DFT results

Hf2CTa [Imm2]
functional: MACE-MPA-0 (machine-learned potential)
remark: without LO-TO splitting
top optical phonon: 444 cm-1